Calculated properties

At the GGA-PBEsol level, CaMgOS (space group R3m) shows a volume per atom of 15.5 A^3/atom.

At the LDA level, rock salt SnTe (space group Fm$\bar{3}$m) (remark: doubtful: it includes the strain energy of another functional's geometry) shows an energy difference ΔE with respect to the Cmcm phase of -43.76 meV/atom.